| Formula | Symmetry | System | Functional | Remark | Result |
|---|---|---|---|---|---|
| amorphous InGaZnO4 generated with a cooling rate of 270 K/ps | - | O atom (bonded to 2 In, 1 Ga and 1 Zn; 2.45 Å from the defect) at an O vacancy holding one H (charge -1; as H on metal; the missing O was bonded to 1 In and 2 Ga; nearest metals Ga at 1.7 Å, Ga at 1.8 Å, In at 2.5 Å, Ga at 3.4 Å and Zn at 3.4 Å) | r²SCAN | such values missed their lab check; a learned potential made the glass; metals trap two of the electrons, and in HSE06 such forms are almost never as stable as charge +1; includes a lasting rearrangement of the glass | ¹⁷O C_Q 2.44 MHz; quadrupolar asymmetry 0.43 |
| Si-C bond breaking by NH2O⁻ in the water-solvated Si(OH)3-CH3 cluster model of a low-permittivity organosilicate | - | microsolvated by 3 extra waters, 1 mol/L etchant, associative route | PBE0-D3(BJ)/SMD//B3LYP-D4 | this method missed its lab check; the change with temperature is unreliable; B3LYP-D4 and ωB97M-V disagree, so the saddle may be misplaced | lg(k/s⁻¹) per bond from Eyring theory at 80 °C and c(etchant) = 1 mol/L -8.3 |
| wurtzite GaN | P63mc | interstitial Ti, net spin 1 μB at charge +3 and 2 μB at charge +2 | HSE | one vibration describes it poorly; such values missed their lab check | Huang–Rhys factor S for relaxation in charge state +3 from the geometry of charge state +2 36; energy of the effective phonon mode at charge +3, 1D configuration coordinate for the +3/+2 transition 19 meV; Huang–Rhys factor S for relaxation in charge state +2 from the geometry of charge state +3 47; energy of the effective phonon mode at charge +2, 1D configuration coordinate for the +3/+2 transition 20 meV; full width at half maximum of the emission band at 0 K for hole capture at charge +2 0.29 eV |
| (111) slab in vacuum with 5 cation layers cleaved from bulk cubic HfO2 (space group P-43m) | - | 4 H2O adsorbed on each surface per 44 Å² cell | one-shot HSE06 on r2SCAN+rVV10 orbitals and geometries | not checked against measurements; the film left that phase as it relaxed, and what it became depends on the search; some molecules are loosely bound and turn easily; sensitive to the arrangement of H; the k-mesh can miss a band edge | higher of the two faces' vacuum levels minus the valence band edge energy 6.89 eV; ionisation energy on the lower-vacuum-level side 6.31 eV; electron affinity (EA) at the higher-vacuum-level face 1.38 eV; EA (lower-vacuum-level face) 0.81 eV; computed E_g (counting any surface states) 5.51 eV |